Calculated properties

Q: What does HSE give for LuRb3Br4Cl2 (P-1, no. 2)?
A: The alloy formation enthalpy from the R-3 parent compounds Rb3LuCl6 and Rb3LuBr6 is -5.581 meV atom⁻¹.